Simulation summary

PtNi3Si8 (P4/mmm) by SevenNet-l3i5 (machine-learned potential) => lowest optical phonon at the zone centre (negative if imaginary) 53.10 cm⁻¹
cubic SrTiO3, +1% [110] uniaxial strain by PBEsol => lowest optical phonon at the zone centre (negative if imaginary) -108.5 cm⁻¹, mean electronic relative permittivity 6.390 [experimental value: unstrained SrTiO3 (perovskite, Pm-3m): electronic permittivity 5.2]
Na3As-type Rb3As (P63/mmc), +2% biaxial strain in the (0001) plane by MACE-MPA-0 (machine-learned potential) => energy relative to the unstrained cell 2.867 meV/atom, mean in-plane stress, positive in tension 0.509 GPa
AuIn2Sb2 (C2/c) by r²SCAN => density of states within about 0.2 eV of the Fermi level 0.341 states/eV per atom
Sc2TaNbN4 (P3m1), P = 10 GPa by r²SCAN => density of states within about 0.4 eV of the Fermi level 0.101 states/eV per atom
HfZrSn2Se8 (C2), ε_biax = -1% in the (010) plane by PET-MAD-S 1.6+D3(BJ) (machine-learned potential) => volume 31.0 Å³ per atom
In2Ga3AuSb6 (P3m1) by HSE06 => calculated band gap 0.00 eV
Y2GaN3 (P3m1) by PBEsol => density 5.120 g/cm³, mean distance to the nearest neighbour 2.103 Å, lattice constant a 3.607 Å, lattice constant c 16.67 Å, mean distance from the Y site to its 4 nearest neighbours 2.219 Å
WMo2N3 (C2/m), ordering with C2/m symmetry, 33% of pairs unlike by PET-MAD-S 1.6 (machine-learned potential) => volume 10.0 Å³ per atom
VWS2Se2, freestanding sheet by r²SCAN => calculated band gap 0.00 eV
Ta2Si3C5 (P3m1), +1.5% [0001] uniaxial strain by MACE-MPA-0 (machine-learned potential) => volume 12.0 Å³ per atom
SrCaZr2O6 (Imm2) by rigid-ion Morse (force field) => bulk modulus 174 GPa
Mg5ZnO6 (Cmmm) by optB88-vdW => mean electron mass 0.32 electron masses
Mg3Al2N4 (C2/c), -2.25% (010) biaxial strain, out-of-plane dimension fixed by HSE06@PBE => calculated band gap 4.37 eV
Pb2YNbO6 (Fm-3m) by MACE-MPA-0 (machine-learned potential) => lowest optical phonon at the zone centre (negative if imaginary) -190.4 cm⁻¹
Ta2O5 (Cmmm), -1.5% [100] uniaxial strain by PET-OMat-S (machine-learned potential) => energy relative to the unstrained cell 2.442 meV/atom, uniaxial stress, positive in tension -3.675 GPa
InGa4AlN6 (P3m1) by GFN1-xTB (tight binding) => volume 13.5 Å³ per atom
Al3PAsSb (P3m1) by PBE (remark: doubtful) => mean electron mass 0.14 electron masses
HfTaWC (P-6m2) by r²SCAN => density of states within about 0.2 eV of the Fermi level 0.778 states/eV per atom
WMoS2Se2 (Pm), ε_biax = +3% in the (001) plane by PET-OMat-S+D3(BJ) (machine-learned potential) => energy relative to the unstrained cell 23.84 meV/atom, mean in-plane stress, positive in tension 6.641 GPa
tetragonal CsReO4 (I4_1/amd) by MACE-MPA-0+D3(BJ) (machine-learned potential) => volume 22.5 Å³ per atom
SnPtS2Se2 (P2/m) by rev-vdW-DF2 (remark: doubtful: it includes the strain energy of another functional's geometry) => energy of formation -0.46 eV per atom
HfVN2 (P-6m2) by PBEsol => density of states within about 0.2 eV of the Fermi level 0.416 states/eV per atom
CdZn3S2Se2 (R3m) by PBEsol => elastic Debye temperature 271.5 K